Computed values

Q: What does r²SCAN+D3(BJ) give for monoclinic MoReS4 (space group Pm)?
A: The density of states N(E) averaged over approximately EF ± 0.2 eV is 0.502 states/eV per atom.

Task: estimate the PBE result for the (11-20) surface of MgZnSe2 (space group P3m1) (4.1 Å film).
Answer: computed smallest direct gap 2.746 eV

Q: What does PBE+D3 give for a freestanding sheet of 4H-SnS2 (1L nanosheet)?
A: The electron affinity is 5.4 eV.
As measured, SnS2 (P-3m1) has an electron affinity of 4.16 eV (single crystal, 300 K, slight surface contamination, possible band bending, XPS and IPES).

Task: estimate the PBEsol result for the (001) surface of cotunnite-type ZrO2 (space group Pnma) (6.5 Å film).
Answer: ionization potential 6.7 eV

Task: estimate the PBE result for the (11-20) surface of TiNbRu4Al2 (space group R-3m) (10.7 Å film).
Answer: computed electronic band gap 0.0 eV

Task: estimate the r2SCAN result for tetragonal AgCuSn (space group I4/mmm).
Answer: density of states N(E) averaged over approximately EF ± 0.4 eV 0.318 states/eV per atom

Q: What does PBEsol give for trigonal MgAlInTiN4 (space group P3m1) (remark: doubtful)?
A: The static k value is 23.

Q: What does revPBE+D3(BJ) give for the (010) surface of orthorhombic AlH3 (space group Pnnm) (11.0 Å slab)?
A: The surface energy per unit area is 0.7 J/m^2.

Task: estimate the PBEsol result for B1 ZnO.
Answer: unit-cell edge length a 4.265 Å, crystallographic density Dx 6.966 g/cc, mean nearest-neighbour distance 2.133 Å and mean interatomic distance between zinc and its 6 nearest neighbouring atoms 2.133 Å
As measured, ZnO (Fm-3m) has a = 4.28 Å (rock-salt (NaCl), metastable, retained after pressure release, energy-dispersive X-ray diffraction) and a density of 6.91 g/cm³ (rock salt).

Q: What does PBEsol give for fluorite-type LaH2?
A: The density of states N(E) averaged over approximately EF ± 0.2 eV is 0.318 states/eV per atom and the mean carrier speed at the Fermi energy is 5.073 10⁵ m/s.

Task: estimate the r2SCAN result for the (100) surface of ZrGa3 (space group I4/mmm) (5.9 Å film).
Answer: density of states N(E) averaged over approximately EF ± 0.2 eV 0.592 states/eV per atom

Task: estimate the PBE result for tetragonal NbAs2 (space group I4/mmm).
Answer: density of states N(E) averaged over approximately EF ± 0.4 eV 0.496 states/eV per atom